First-principles data

RPBE ΔSCF on r2SCAN+rVV10 geometries gives a surface Ir atom (bonded to H and 9 Ir; 1.2 Å below the adsorbate-free surface's top heavy atom; one of 2 alike) beside intact adsorbed HfCp(NMe2)3 on (2×2)-O_fcc/Ir(111) at θ_O = 0.25 (at a coverage of 0.98/nm²) (remark: its lab check passed, but had no case like this) a binding energy of the Ir 4f7/2 photoemission line (zero at the Fermi level, calibrated using one measured line) of 60.37 eV and a binding energy offset of the iridium 4f7/2 photoemission peak from the substrate's own peak of -0.44 eV.